| formula | space group | case | functional | computed minimum direct energy gap [eV] |
|---|---|---|---|---|
| tetragonal aluminum selenide Al2Se5 | I4/m, tetragonal | biaxial ε_∥ = -1%, (001) plane | HISS | 2.848 |